Calculated properties

Calculations on CeRu4P12 (space group Im-3) with revTPSS yield a magnetic moment per atom of 0.00 μB per atom. Calculations on MoOCl2 (space group C2/m) with RPBE (remark: it relaxed far from the starting structure) yield a magnetic moment per atom of 0.00 μB per atom. With r²SCAN+rVV10, we obtain for C14 GdRu2 a magnetic moment per atom of 2.11 μB per atom. In experiments on it, the saturation moment per atom is 2.1 μB (MgZn2 type, 0 K). With BEEF-vdW, we obtain for BPt2 (space group P63/mmc, no. 194) a magnetic moment per atom of 0.00 μB per atom. Calculations on trirutile cobalt tantalate with PBE+U (remark: in its own antiferromagnetic order) yield a magnetic moment per atom of 0.00 μB per atom. With PBEsol, we obtain for Cu3Au-type CrPt3 a magnetic moment per atom of 0.66 μB per atom. As measured, it has a saturation moment per atom of 0.545 μB (Cu3Au type, 0 K, ordered state). Calculations on chromium(II) sulfide (space group C2/c, no. 15) with rVV10 (remark: in its own antiferromagnetic order) yield a magnetic moment per atom of 0.00 μB per atom. Calculations on C15 Zn2Zr with B3LYP yield a magnetic moment per atom of 0.32 μB per atom. In experiments on Zn2Zr (Fd-3m), the saturation moment per atom is 0.0567 μB (low temperature). With HSE06+D3, we obtain for β-nickel(II) sulfide (remark: D3 may have made this false) a magnetic moment per atom of 0.02 μB per atom. With vdW-DF3-opt2, we obtain for cubic Laves phase Co2Zr a magnetic moment per atom of 0.00 μB per atom. With AM05, we obtain for B20 FeGe (space group P213) a magnetic moment per atom of 0.51 μB per atom. In experiments on FeGe (P213), the saturation moment per atom is 0.5 μB (B20, bulk, field-saturated helimagnet). Calculations on strontium copper oxychloride (space group I4/mmm, no. 139) with HSEsol (remark: in its own antiferromagnetic order) yield a magnetic moment per atom of 0.00 μB per atom. Calculations on Al5Co2 (space group P63/mmc, no. 194) with B3LYP yield a magnetic moment per atom of 0.00 μB per atom. Calculations on CdCeCsSe3 (space group Cmcm, no. 63) with r²SCAN+D3 (remark: in its own antiferromagnetic order) yield a magnetic moment per atom of 0.00 μB per atom. With optB88-vdW, we obtain for pyrite FeS2 (space group Pa-3) a magnetic moment per atom of 0.00 μB per atom. With rVV10, we obtain for CrF2 (space group P21/c) (remark: in its own antiferromagnetic order) a magnetic moment per atom of 0.00 μB per atom.